TiO₂ (anatase, 16 f.u.) with 2 of the Ti sites occupied by Al and 1 of the O sites vacant, P1, one SQS, σij = 0, ideal anatase frame with a ≤ b / PBEsol (remark: the same calculation in PBEsol on the r2SCAN+rVV10 structure missed its lab check) / ε∞ along a 6.20 / high-frequency dielectric constant along b 5.95 / ε∞ along c 5.72
perovskite BaTiO3 with 1 Y for Ti and 1 Ta for Ti in 8 formula units, lowest arrangement found, stress-free, space group Cm, pseudocubic axes a ≤ b ≤ c / PBEsol on r2SCAN+rVV10 geometries (remark: this method missed its lab check) / ε∞ along a 5.45 / high-frequency dielectric constant along b 5.45 / ε∞ along c 5.17
8-formula-unit CaTiO₃ perovskite supercell with 1 La substituted for Ca and 1 N for O, zero-stress geometry in P1, lowest-energy atomic arrangement found, axes chosen so that apc ≤ bpc ≤ cpc / LDA (remark: the same calculation in PBEsol on the r2SCAN+rVV10 structure missed its lab check) / ε∞ along a 6.38 / high-frequency dielectric constant along b 6.39 / ε∞ along c 6.74
(V + N)-doped rutile TiO₂ (8-f.u. cell, 1 Ti replaced with V, 1 O replaced with N), most stable configuration found, cell and ions fully relaxed, Cm symmetry, ideal rutile axes (a ≤ b) / LDA (remark: the same calculation in PBEsol on the r2SCAN+rVV10 structure missed its lab check) / ε∞ along a 7.71 / high-frequency dielectric constant along b 7.71 / ε∞ along c 9.14
anatase TiO2 with 2 Ga for Ti and 1 W for Ti in 16 formula units, lowest arrangement found, stress-free, space group P-4m2, the ideal anatase cell's axes a ≤ b / LDA (remark: the same calculation in PBEsol on the r2SCAN+rVV10 structure missed its lab check) / ε∞ along a 6.43 / high-frequency dielectric constant along b 6.43 / ε∞ along c 5.93
rutile cell of 8 TiO₂ formula units with 2 Ti replaced with Ga and 1 O atom removed, most stable structure found, P1 symmetry, (110) film epitaxially constrained to SnO₂, axes referred to ideal rutile with a ≤ b / PBEsol on r2SCAN+rVV10 geometries (remark: this method missed its lab check; for one orientation of the dopants) / ε∞ along a 5.69 / high-frequency dielectric constant along b 5.83 / ε∞ along c 6.39
anatase TiO2, (100) film at -3% biaxial strain, space group Imma, the ideal anatase cell's axes / LDA (remark: the same calculation in PBEsol on the r2SCAN+rVV10 structure missed its lab check; its symmetry isn't settled) / ε∞ along a 6.61 / high-frequency dielectric constant along b 7.16 / ε∞ along c 6.15
a (001) superlattice of rutile TiO2 and SiO2, 2 and 1 cation planes in turn, stress-free, space group P21/c, the ideal rutile cell's axes a ≤ b / PBEsol on r2SCAN+rVV10 geometries (remark: this method missed its lab check) / ε∞ along a 6.11 / high-frequency dielectric constant along b 6.13 / ε∞ along c 7.19
anatase TiO2 with 1 Zn for Ti and 1 O vacancy in 16 formula units, lowest arrangement found, stress-free, space group Pm, the ideal anatase cell's axes a ≤ b / PBEsol (remark: the same calculation in PBEsol on the r2SCAN+rVV10 structure missed its lab check) / ε∞ along a 6.56 / high-frequency dielectric constant along b 6.10 / ε∞ along c 5.96
perovskite SrTiO3, (111) film at -3% biaxial strain, space group C2/m, pseudocubic axes a ≤ b ≤ c / LDA (remark: the same calculation in PBEsol on the r2SCAN+rVV10 structure missed its lab check) / ε∞ along a 6.27 / high-frequency dielectric constant along b 6.39 / ε∞ along c 6.39
BaZrO₃ with the perovskite structure, I4/mcm film in (001) orientation, strained 0% along both in-plane directions, a ≤ b in the pseudocubic basis / PBEsol on r2SCAN+rVV10 geometries (remark: this method missed its lab check; its symmetry isn't settled) / ε∞ along a 4.93 / high-frequency dielectric constant along b 4.93 / ε∞ along c 4.94
4-formula-unit SrTiO₃ perovskite supercell with 1 La substituted for Sr and 1 Al for Ti, lowest-energy configuration found, (001) film under -1% biaxial strain, space group P2, pseudocubic axes with a ≤ b / LDA (remark: the same calculation in PBEsol on the r2SCAN+rVV10 structure missed its lab check; for one orientation of the dopants) / ε∞ along a 5.65 / high-frequency dielectric constant along b 5.78 / ε∞ along c 5.70
anatase TiO2 with 2 Ga for Ti and 1 O vacancy in 8 formula units, lowest arrangement found, stress-free, space group C2/m, the ideal anatase cell's axes a ≤ b / LDA (remark: the same calculation in PBEsol on the r2SCAN+rVV10 structure missed its lab check; the anatase cell is probably only metastable) / ε∞ along a 5.73 / high-frequency dielectric constant along b 5.14 / ε∞ along c 5.30
ZnO in the B1 (NaCl) phase, stress-free, space group Fm-3m, pseudocubic axes a ≤ b ≤ c / PBEsol on r2SCAN+rVV10 geometries (remark: this method missed its lab check) / ε∞ along a 5.37 / high-frequency dielectric constant along b 5.37 / ε∞ along c 5.37
Ruddlesden-Popper phase Sr₂TiO₄, (001) film at +3% biaxial strain, space group Aea2, the ideal Ruddlesden-Popper cell's axes a ≤ b / LDA (remark: the same calculation in PBEsol on the r2SCAN+rVV10 structure missed its lab check; functionals give different space groups) / ε∞ along a 4.93 / high-frequency dielectric constant along b 4.93 / ε∞ along c 4.82
a (001) superlattice of rutile TiO2 and ZrO2, 3 and 1 cation planes in turn, stress-free, space group Imma, the ideal rutile cell's axes a ≤ b / LDA (remark: the same calculation in PBEsol on the r2SCAN+rVV10 structure missed its lab check) / ε∞ along a 6.43 / high-frequency dielectric constant along b 6.43 / ε∞ along c 7.53
anatase TiO2 with 5 Hf for Ti in 8 formula units, one quasi-random cell, stress-free, space group P2, the ideal anatase cell's axes a ≤ b / LDA (remark: the same calculation in PBEsol on the r2SCAN+rVV10 structure missed its lab check) / ε∞ along a 5.10 / high-frequency dielectric constant along b 5.10 / ε∞ along c 4.77
BaTiO₃ (perovskite, 8 f.u.) with Y-for-Ba substitution (×2) and Ba vacancy (×1), minimum-energy configuration among those sampled, fully optimized, P4mm symmetry, a ≤ b ≤ c in pseudocubic notation / PBEsol on r2SCAN+rVV10 geometries (remark: this method missed its lab check; functionals give different forms of the perovskite cell) / ε∞ along a 5.87 / high-frequency dielectric constant along b 5.87 / ε∞ along c 4.98
rutile cell of 8 TiO₂ formula units with 2 Ti replaced with Al and 1 O atom removed, epitaxial (100) film at a biaxial strain of +1%, most stable of the arrangements tested, P1 structure, in the ideal rutile frame / PBEsol (remark: the same calculation in PBEsol on the r2SCAN+rVV10 structure missed its lab check) / ε∞ along a 5.45 / high-frequency dielectric constant along b 5.56 / ε∞ along c 6.46
rutile TiO2 with 2 Nd for Ti and 1 O vacancy in 12 formula units, lowest arrangement found, stress-free, space group P1, the ideal rutile cell's axes a ≤ b / PBEsol (remark: the same calculation in PBEsol on the r2SCAN+rVV10 structure missed its lab check; the rutile cell is partly reconstructed; the rutile cell can't hold a distortion that may lower it) / ε∞ along a 6.05 / high-frequency dielectric constant along b 6.29 / ε∞ along c 6.32
anatase TiO2 with 1 Ba for Ti and 1 O vacancy in 16 formula units, lowest arrangement found, stress-free, space group Pm, the ideal anatase cell's axes a ≤ b / LDA (remark: the same calculation in PBEsol on the r2SCAN+rVV10 structure missed its lab check; the anatase cell is partly reconstructed) / ε∞ along a 6.61 / high-frequency dielectric constant along b 6.32 / ε∞ along c 5.96
rutile-phase TiO₂ containing 1 Gd in place of Ti and 1 F in place of O per 8 formula units, lowest-energy configuration found, relaxed to zero stress, space group P1, parent rutile axes with a ≤ b / PBEsol (remark: the same calculation in PBEsol on the r2SCAN+rVV10 structure missed its lab check) / ε∞ along a 5.60 / high-frequency dielectric constant along b 5.57 / ε∞ along c 6.44
perovskite-type CaTiO₃ in which hafnium replaces 3 of the titanium atoms in 8 formula units, one special quasirandom structure, stress-free, space group P1, pseudo-cubic axes ordered a ≤ b ≤ c / LDA (remark: the same calculation in PBEsol on the r2SCAN+rVV10 structure missed its lab check) / ε∞ along a 5.42 / high-frequency dielectric constant along b 5.45 / ε∞ along c 5.42
rutile TiO2, (100) film strained 50% of the way to the lattice of IrO2, space group Pnn2, the ideal rutile cell's axes / PBEsol on r2SCAN+rVV10 geometries (remark: this method missed its lab check; functionals give different space groups) / ε∞ along a 7.54 / high-frequency dielectric constant along b 7.51 / ε∞ along c 8.32